Calculated properties

Si(100)-(2×1), with one H on each dimer atom, C atom (in C7H10Ru; bonded to H, 2 C and Ru; one of 4 alike) of the adsorbed product of the step Si-H* + Ru(EtCp)(dmpd) → Si-Ru(EtCp)* + Hdmpd (dmpd = 2,4-dimethylpentadienyl), coverage 0.85 per nm²
functional: HSE06 ΔSCF on r2SCAN+rVV10 geometries
remark: not checked against measurements; the product may have lower forms
core-level C 1s binding-energy shift (relative to C bonded to H, 2 C and Ru in gaseous Ru(EtCp)(dmpd), C-C 1.43 Å, C-Ru 2.22 Å): -0.05 eV

low quartz (silicon(IV) oxide), complex of C replacing Si and Hf replacing Si (C_Si–Hf_Si), +1 charge state, S = 1/2, symmetry close to C1
functional: PBEsol on HSE06 geometries
net spin on all the C atoms: 0.00 electrons
net spin on all the Hf atoms: 0.00 electrons
net spin on all the O atoms: 1.01 electrons
net spin on all the Si atoms: -0.01 electrons

Si3H8(ads) → SiH3SiH2(ads) + SiH3(ads) on Si-terminated TiSi2(111) (C54 phase) precovered with 4.4×10¹⁴ CH3CH(CH3)O per cm², slab area 1.36 × 10⁻¹⁴ cm² per cell
functional: harmonic transition-state theory on optB88-vdW//rev-vdW-DF2
remark: the same calculation in rev-vdW-DF2 missed its lab check on clean surfaces' barriers; the surface itself rearranges; the layer rearranges into a higher form than its reference, and a lower one may exist; an adsorbed state may be short-lived; the layer has a lower arrangement that the search missed; the saddle has no imaginary mode on a rigid slab; counts from the reactant's rearranged layer; the top may be too high, as its layer is in a higher form than the reactant's; the search may have missed a lower arrangement of the layer
log10 of the backward rate constant in s⁻¹ (300 °C, per site at unit coverages): 0.5

Ga7AlAs8 (F-43m), Ca on Al's site, an ordered alloy
functional: hybrid DFT (HSE06)
distance from the Ca atom to its nearest neighbour, As (charge 0): 2.72 Å
displacement of the Ca atom from the lattice site (charge 0): 0.53 Å
distance from the Ca atom to its nearest neighbour, As (charge -1): 2.71 Å
displacement of the Ca atom from the lattice site (charge -1): 0.09 Å

clean (110) face of InP, reaction GaCl3(g) → GaCl2* + Cl* (dissociative adsorption; GaCl2 goes to the P atom and Cl to the In atom) at two bonded surface atoms (bare In and bare P), slab model with a 1.47 nm² lateral cell
functional: transition-state theory on rev-vdW-DF2//r2SCAN+rVV10
remark: r2SCAN+rVV10 missed its lab check on barriers
log10 of the rate constant of crossing the barrier in s⁻¹ (from the adsorbed state, 400 °C): 7.2
log10 of the rate constant of crossing the barrier in s⁻¹ (from the adsorbed state, 550 °C): 8.2
log10 of the rate constant of crossing the barrier in s⁻¹ (from the adsorbed state, 700 °C): 9.0

low-density non-crystalline InGaZnO4 (mass density 5.24 g/cm³), Ga atom (with a share of the trapped electrons; neighbours O at 1.88, 1.90 and 1.91 Å; nearest metal Ga at 2.56 Å; 1.63 Å from the defect) at an O vacancy with one H 2.8 Å away (charge -1; as H on metal; the missing O was bonded to 2 Ga and 2 Zn; the metals nearest to the vacant site are Ga at 1.5 Å, Ga at 1.6 Å, Zn at 2.5 Å, Zn at 2.8 Å and Ga at 3.6 Å)
functional: LAK on r2SCAN geometries
remark: such values missed their lab check; a learned potential made the glass; metals trap two of the electrons, and in HSE06 such forms are almost never as stable as charge +1
quadrupole coupling C_Q of ⁷¹Ga: 17.7 MHz
field-gradient asymmetry η: 0.36

atomic Br adsorbed on Si-terminated tetragonal WSi2(112) precovered with 6.4 Br per nm², 1.24 nm² cell
functional: rev-vdW-DF2
remark: the surface itself rearranges; the layer rearranges into a higher form than its reference, and a lower one may exist; the layer has a lower arrangement that the search missed
net Bader charge on the adsorbate: -0.60 e
work function change on adsorption: -0.12 eV
highest harmonic wavenumber of the adsorbate: 206 cm-1

amorphous ternary oxide containing gallium and zinc in a mole ratio of 2 to 1, H atom (neighbours Ga at 1.54 Å (which has 3 O), Zn at 1.98 Å (4 O); nearest O at 2.37 and 2.54 Å) at an O vacancy with one H 3.5 Å away (charge -1; as H on metal; the missing O was bonded to 2 Ga and 1 Zn; the metals nearest to the vacant site are Ga at 1.3 Å, Ga at 1.8 Å, Zn at 2.1 Å, Ga at 3.2 Å and Ga at 3.5 Å)
functional: LAK on r2SCAN geometries
remark: such values missed their lab check, which had only other elements; a learned potential made the glass; metals trap two of the electrons
quadrupole coupling C_Q of ²H: 0.082 MHz
field-gradient asymmetry η: 0.16

a-Si3N4 surface model with 4.3 NH2 sites and 4.3 NH sites per nm², etch step (*N)SiF3 + HF(g) → *NH + SiF4(g) (HF breaking the last Si-N back bond, with a neighbouring group of the surface as the proton's relay; once the site has reacted with 2 HF; the site also has a dative bond to *NH2), scission of the 1.73 Å bond at five-coordinate Si, initially bound to F (1.61, 1.61, 1.63 Å) and N (1.73, 2.15 Å), 1.16 nm² cell
functional: RPBE//r2SCAN+rVV10
remark: r2SCAN+rVV10 missed its lab check on barriers; a barrierless path may exist; a lower path may exist; its edge-sharing tetrahedra may be unusually reactive; one patch of a glass that a learned potential made; one site of one small amorphous model; the saddle covers only part of the step; the surface is metastable, as it has a lower form
activation barrier (from the adsorbed state): 2.28 eV
transition-state energy (relative to the separated reactants): 1.75 eV
reverse barrier (from the adsorbed products): 2.75 eV

amorphous In-Ga-Zn oxide (In:Ga:Zn = 2:3:1), O atom (neighbours Ga at 1.87 Å (which has 4 O), Zn at 2.06 Å (5 O), In at 2.15 Å (4 O), Zn at 2.34 Å (3 O); 2.36 Å from the defect) at an O vacancy with one H 2.9 Å away (charge -1; as H on metal; the missing O was bonded to 2 In and 2 Ga; the metals nearest to the vacant site are Zn at 0.9 Å, In at 2.2 Å, In at 2.4 Å, Ga at 2.6 Å and Zn at 3.4 Å)
functional: HSE06 ΔSCF on r2SCAN geometries
remark: not checked against measurements; a learned potential made the glass; metals trap two of the electrons, and in HSE06 such forms are almost never as stable as charge +1; without the cell's charged background, about 0.2 eV higher per unit of positive charge
core-level O 1s binding-energy shift (relative to its element's mean in the defect-free film): 0.07 eV

five-coordinate site of FeF3(01-12), top Fe atom (originally bonded to 5 F) carrying 1 acac (the surface has 1 F fewer), periodic surface cell, 1.33 nm² in area
functional: r2SCAN+rVV10
Bader charge of the Fe atom: 2.06 e
total Bader charge of the ligands: -0.35 e
outward displacement of the Fe atom: 0.19 Å
length of the Fe atom's shortest bond to the surface: 1.93 Å
number of the Fe atom's remaining bonds to the surface: 5

amorphous In-Ga-Zn oxide (In:Ga:Zn = 1:4:1), Ga atom (bonded to 4 O; 3.84 Å from the defect) at an O vacancy holding one H (charge +1; as H on metal; the missing O was bonded to 1 In, 2 Ga and 1 Zn; nearest metals Ga at 1.8 Å, Zn at 2.1 Å, Ga at 2.3 Å, In at 2.4 Å and Ga at 3.5 Å)
functional: DFT (r2SCAN)
remark: such values missed their lab check; a learned potential made the glass; the sign means little, as η is near 1
quadrupole coupling C_Q of ⁷¹Ga: 18.8 MHz
field-gradient asymmetry η: 0.95

wurtzite gallium mononitride (P63mc), complex of Mn replacing Ga and S replacing N (Mn_Ga–S_N), charge 0, Cs symmetry, local vibrational mode: the 3rd highest of 3, mainly a stretch of Mn-S, in a phonon gap
functional: RPBE at r2SCAN's lattice
remark: its lab check passed, but had no case like this
harmonic wavenumber: 391 cm-1

amorphous Ga-Zn oxide (Ga:Zn = 5:1), O atom (bonded to 3 Ga; 3.94 Å from the defect) at an O vacancy (charge +2; the missing O was bonded to 3 Ga; nearest metals Ga at 2.0 Å, Ga at 2.1 Å, Ga at 2.7 Å, Ga at 2.7 Å and Zn at 3.2 Å)
functional: DFT (r2SCAN)
remark: not checked against measurements; a learned potential made the glass; without the cell's charged background, about 0.2 eV higher per unit of positive charge; with the core hole its sign may differ
initial-state O 1s binding-energy shift (relative to its element's mean in the defect-free film): 1.19 eV
initial-state O 1s binding-energy shift (relative to the same atom without the defect): 0.45 eV

8-formula-unit perovskite BaTiO3 cell containing 1 Bi and 1 Na in place of Ba atoms, most favorable arrangement found, cell and ions relaxed, space group Cm (No. 8), referred to pseudo-cubic axes a ≤ b ≤ c
functional: DFT-PBEsol
remark: the same calculation in PBEsol on the r2SCAN+rVV10 structure missed its lab check; functionals give different space groups
optical permittivity along a: 6.25
optical permittivity along b: 6.25
optical permittivity along c: 5.53

amorphous ternary oxide containing gallium and zinc in a mole ratio of 1 to 1, Ga atom (neighbours O at 1.83, 1.84, 1.86 and 1.95 Å; nearest metal Zn at 2.77 Å; 4.62 Å from the defect) at an O vacancy holding one H (charge 0; as H on metal; the missing O was bonded to 1 Ga and 2 Zn; nearest metals Ga at 1.7 Å, Zn at 2.0 Å, Zn at 2.1 Å, Ga at 2.9 Å and Zn at 3.3 Å)
functional: DFT (r2SCAN)
remark: not checked against measurements; a learned potential made the glass; it may ionize in a larger cell; this method's Ga and In couplings were 30 to 70% too small in two measured radicals; the isotropic part lacks core polarization; this form is never the stable one in HSE06
isotropic ⁶⁹Ga hyperfine coupling: 96.0 MHz
principal ⁶⁹Ga hyperfine value (smallest in size): 94.1 MHz
principal ⁶⁹Ga hyperfine value (middle in size): 94.4 MHz
principal ⁶⁹Ga hyperfine value (largest in size): 99.4 MHz

AlH(CH3)Cl(ads) → Al(CH3)Cl(ads) + H(ads) on Al/Cu-terminated θ-CuAl2(101)
functional: harmonic transition-state theory on optB88-vdW//rev-vdW-DF2
remark: the same calculation in rev-vdW-DF2 missed its lab check on barriers
log10 of the forward rate constant in s⁻¹ (200 °C): 12.1
log10 of the forward rate constant in s⁻¹ (300 °C): 12.4
log10 of the forward rate constant in s⁻¹ (400 °C): 12.6
log10 of the backward rate constant in s⁻¹ (300 °C, per site at unit coverages): 11.1
log10 of the reaction probability per collision from the gas (300 °C): 0.0

monoclinic HfO2(-111) with hydroxyl coverages of 2.3 OH/nm² (terminal) and 2.3 OH/nm² (bridging), reaction W(CO)6 → W(CO)5* + CO (neutral ligand's displacement), slab model with a 1.31 nm² lateral cell
functional: r2SCAN+rVV10
remark: not checked against measurements; a more strongly bound state lies off this path
adsorption energy before reaction (negative if bound): -0.95 eV

amorphous ternary oxide containing indium and zinc in a mole ratio of 1 to 5, O atom (neighbours Zn at 2.00 Å (which has 4 O), Zn at 2.00 Å (4 O), Zn at 2.06 Å (4 O), Zn at 2.08 Å (3 O), Zn at 2.20 Å (4 O); 4.05 Å from the defect) at an O vacancy holding one H (charge 0; as H on metal; the missing O was bonded to 1 In and 3 Zn; nearest metals Zn at 1.7 Å, Zn at 2.0 Å, Zn at 2.2 Å, In at 2.7 Å and Zn at 3.2 Å)
functional: HSE06 on r2SCAN geometries
remark: not checked against measurements; a learned potential made the glass
isotropic ¹⁷O hyperfine coupling: -44.1 MHz
principal ¹⁷O hyperfine value (smallest in size): -27.6 MHz
principal ¹⁷O hyperfine value (middle in size): -27.8 MHz
principal ¹⁷O hyperfine value (largest in size): -76.9 MHz

the reaction IrCp(CO)2* → Ir(cyclo[CCHCHCHCH])(CO)2* + H* on Ir(111) precovered with 5.6 NH per nm², 1.61 nm² cell
functional: r2SCAN+rVV10//rev-vdW-DF2
remark: the same calculation in rev-vdW-DF2 missed its lab check on clean surfaces' barriers; the layer rearranges into a lower form than its reference; the layer has a lower arrangement that the search missed; counts from the reactant's rearranged layer; the top may be too high, as its layer is in a higher form than the reactant's; the search may have missed a lower arrangement of the layer
activation barrier from the adsorbed reactant: 1.46 eV

ordered In0.5Ga0.5As, lattice In atom given an initial recoil energy, ZB with CuAu ordering, 4 As nearest neighbours, 144-atom cell, 0 K, PKA direction [1 0.68 -0.52], 62° off the nearest-neighbour bond, straight-line miss distance 1.3 Å at the As atom 4.7 Å ahead, single run at 10.9 eV
functional: HSE06 on r2SCAN geometries
remark: not checked against measurements
energy stored in the relaxed damage: 5.01 eV

amorphous In-Ga-Zn oxide (In:Ga:Zn = 5:1:6), Zn atom (bonded to 4 O; 2.57 Å from the defect) at interstitial H (charge -1; as a hydroxyl; nearest metals Zn at 2.5 Å, Zn at 2.6 Å, Ga at 2.7 Å, In at 2.7 Å and In at 2.8 Å)
functional: LAK on r2SCAN geometries
remark: such values missed their lab check; a learned potential made the glass; it may ionize in a larger cell; metals trap two of the electrons, and in HSE06 such forms are almost never as stable as charge +1; includes a lasting rearrangement of the glass
quadrupole coupling C_Q of ⁶⁷Zn: -16.3 MHz

short-circuited TiN(111)/ZrO2(001)/TiN(111) capacitor with a polar Pca2_1 film and Ti-terminated electrodes, 8 cation planes thick, rock-salt TiN strained to fit the film, abrupt single-domain model, polarization counted from cubic fluorite, with 1 O removed for each outermost cation at its top interface, polarized toward the top interface, planes counted from the interface that the polarization points away from
functional: r2SCAN+rVV10
remark: not checked against measurements; the film became distorted at an interface
out-of-plane polar cation-anion offset in cation plane 2: 0.22 Å
out-of-plane polar cation-anion offset in cation plane 3: 0.24 Å
out-of-plane polar cation-anion offset in cation plane 4: 0.24 Å
out-of-plane polar cation-anion offset in cation plane 5: 0.24 Å
out-of-plane polar cation-anion offset in cation plane 6: 0.24 Å
out-of-plane polar cation-anion offset in cation plane 7: 0.20 Å

Ge4Se3S (P-1), I on S's site, an ordered alloy
functional: r2SCAN+rVV10 with HSE06 band edges + a hydrogenic model with r2SCAN's band mass
remark: this method missed its lab check
transition level above valence band (+1/0): 1.44 eV
transition level below conduction band (+1/0): 0.01 eV

bare hexagonal La2O3(0001), ordered monolayer of the phosphonic acid C8H19O3P (R-PO(OH)2 → RPO3H* + H*, R = octyl, H* on a surface anion), 3.74 molecules/nm², 2 per cell
functional: BEEF-vdW on rev-vdW-DF2 geometries
remark: not checked against measurements; protons moved, so the layer isn't quite the equation's product; includes a rearrangement of the surface
reaction energy per molecule (from the uncoated surface and the gas, negative if favourable): -3.66 eV

zincite (zinc monoxide), Pt replacing Zn (Pt_Zn), defect charge -1, spin moment 1 μB, off-site Pt configuration, n_def = 1×10²⁰ cm⁻³, scattering by free carriers excluded
functional: HSE06 (partly with r2SCAN force constants) + T-matrix and Boltzmann transport
remark: the same calculation in r2SCAN missed its lab check on dopants that give free carriers; the defect's scattering is probably a little low; leaves out scattering by the defect's spin or reorientation; the longest shear waves are probably too slow
mean phonon-defect scattering rate (0.5 THz): 0.15 ns⁻¹
mean phonon-defect scattering rate (1 THz): 7.0 ns⁻¹

the gas-phase ligand exchange WOF4 + Ga(CH3)3 → WO(CH3)F3 + Ga(CH3)2F
functional: ωB97M-V//ωB97X-D3(BJ)
Eckart tunneling factor at the highest transition state (100 °C): 1
Eckart tunneling factor at the highest transition state (200 °C): 1
Eckart tunneling factor at the highest transition state (300 °C): 1
Eckart tunneling factor at the highest transition state (400 °C): 1

cubic scandium sesquioxide, Ca replacing Sc (Ca_Sc), at the 8a Wyckoff position with 6 O nearest neighbours, average distance 2.12 Å
functional: DFT (r2SCAN)
Bader charge of the Ca atom (defect charge +1): 1.56 e
Bader charge of the Ca atom (defect charge -1): 1.55 e

CN adsorbed on the AlCl-precovered (6.6 nm⁻²), Al/Co-terminated CoAl(110) surface, slab area 0.91 × 10⁻¹⁴ cm² per cell
functional: rev-vdW-DF2
remark: an adsorbed state may be short-lived
shortest bond from adsorbate C to surface Co: 1.84 Å
shortest bond from adsorbate C to surface Al: 2.49 Å
C-N bond length within the adsorbate: 1.21 Å

parallel-stacked CdI2-type ZnBr2-on-SnSe2 bilayer, AbC BcA, stacking order: bottom → top, anions: uppercase, in-plane lattices: strained to match
functional: rev-vdW-DF2
remark: not checked against measurements
valence band maximum relative to the vacuum above: -5.964 eV
conduction band minimum relative to the vacuum above: -5.344 eV

zinc blende gallium monophosphide (F-43m), complex of O replacing P and O replacing P (O_P–O_P), charge -2, atom: O with 3 Ga at 1.88 to 2.01 Å, part of the defect
functional: HSE06 ΔSCF on r2SCAN geometries
remark: such values missed their lab check; one k-point can split like atoms by about 0.3 eV
core-level O 1s binding-energy shift (relative to O on P's site at charge +1): -2.13 eV

non-crystalline MgAl2O4, one Ar atom, at the minimum-energy site of one simulation cell, centre 2.45 Å from the closest atom of the guest-free glass, closest contact Ar···Al = 2.56 Å
functional: rev-vdW-DF2 on r2SCAN+rVV10 geometries
remark: not checked against measurements; a learned potential made the glass
solution energy (from the free gas, negative if bound): 1.91 eV